Formula	Case	Method	Remark	Result
reaction MoH2(Cp)* → MoH(Cp)* + H* on Mo(111)	-	harmonic transition-state theory on r2SCAN+rVV10//rev-vdW-DF2	the same calculation in rev-vdW-DF2 missed its lab check on barriers	log10 of the forward rate constant in s⁻¹ (200 °C) 11.9; log10 of the forward rate constant in s⁻¹ (300 °C) 12.1; log10 of the forward rate constant in s⁻¹ (400 °C) 12.3; log10 of the backward rate constant in s⁻¹ (300 °C, per site at unit coverages) 10.4
the reaction Ru(EtCp)2* → Ru(EtCp)* + (EtCp)* on Ru(0001) precovered with 10.1 H per nm²	1.59 nm² cell	harmonic transition-state theory on r2SCAN+rVV10//rev-vdW-DF2	the same calculation in rev-vdW-DF2 missed its lab check on clean surfaces' barriers; the search may have missed a lower arrangement of the layer; DFT didn't follow the whole path; may be too fast, as any rise to the separated fragments isn't counted	log10 of the forward rate constant in s⁻¹ (200 °C) -2.4; log10 of the forward rate constant in s⁻¹ (300 °C) 0.3; log10 of the forward rate constant in s⁻¹ (400 °C) 2.2